First-principles data

* Cu1 Rh3 (R-3m, No. 166), (11-20) surface, 6.7 Å film: DFT (r2SCAN) γ_surf 2.44 J m-2
* Mo1 V4 (R-3m, No. 166), (0001) surface, 13.0 Å film: vdW-DF2 (remark: doubtful: it includes the strain energy of another functional's geometry) γ_surf 2.80 J m-2
* C2 Ga1 S1 Ti4 (P-6m2, No. 187), (11-20) surface, 7.8 Å film: r2SCAN+D3(BJ)-ATM γ_surf 2.64 J m-2
* C1 Sc5 (R-3m, No. 166), (11-20) surface, 4.9 Å film: hybrid DFT (HSE06) (remark: doubtful: it includes the strain energy of another functional's geometry) γ_surf 1.54 J m-2
* Ag1 Pd5 Sc4 (P4/mmm, No. 123), (110) surface, 9.3 Å film: hybrid DFT (HSE06) (remark: doubtful: it includes the strain energy of another functional's geometry) γ_surf 1.19 J m-2
* Al4 Cu1 Ir5 (P4/mmm, No. 123), (110) surface, 6.3 Å film: DFT (LDA) (remark: doubtful: it includes the strain energy of another functional's geometry) γ_surf 2.80 J m-2
* Au3 Cu2 Pd3 (Immm, No. 71), (100) surface, 9.8 Å film: PET-MAD-S 1.6 (machine-learned potential) γ_surf 1.51 J m-2
* Cd1 Se4 Sn3 (R-3m, No. 166), (10-10) surface, 6.0 Å film: WC (remark: doubtful: it includes the strain energy of another functional's geometry) γ_surf 0.45 J m-2
* In1 Pt3 (I4/mmm, No. 139), (100) surface, 4.1 Å film: DFT-PBEsol γ_surf 1.70 J m-2
* Gd1 La2 O3 (P-3m1, No. 164), (10-10) surface, 9.2 Å film: HSEsol (remark: doubtful: it includes the strain energy of another functional's geometry) γ_surf 1.16 J m-2
* RuCuAl2 (Fm-3m), (110) surface, 10.5 Å film: hybrid DFT (HSE06) (remark: doubtful: it includes the strain energy of another functional's geometry) γ_surf 1.52 J m-2
* Au2 Pd1 (R-3m, No. 166), (10-11) surface, 6.1 Å film: PET-OMat-S (machine-learned potential) γ_surf 1.15 J m-2
* S1 Se5 Sn5 (C2/m, No. 12), (100) surface, 12.2 Å film: PET-OMAD-S (machine-learned potential) γ_surf 0.53 J m-2
* Li3AcBi2 (P-3m1), (11-20) surface, 7.1 Å film: DFT (r2SCAN) γ_surf 0.71 J m-2
* C1 Mo1 V1 (P3m1, No. 156), (11-20) surface, 4.4 Å film: BEEF-vdW (remark: doubtful: it includes the strain energy of another functional's geometry) γ_surf 3.35 J m-2
* Cr1 K1 Li1 O4 (I-4, No. 82), (100) surface, 8.3 Å film: r2SCAN+rVV10 γ_surf 0.31 J m-2